[r2SCAN+rVV10] a rearranged form of bare monoclinic ZrO2(001), after adsorbing 8.4 HBr per nm², 1.07 nm² cell (remark: a rebuilt layer, which a real surface needn't reach): mean Bader charge (added Br bonded to 1 Zr) = -0.61 e, mean Br-Zr bond length (added Br bonded to 1 Zr) = 2.660 Å
[r2SCAN+rVV10] 4H-SiC(0001), with one H on each top Si atom, after replacing 3.1 H per nm² by Br, 0.98 nm² cell (remark: on the hexagonally stacked one of this polytype's two terraces): mean Bader charge (added Br bonded to 1 Si) = -0.70 e, mean Br-Si bond length (added Br bonded to 1 Si) = 2.241 Å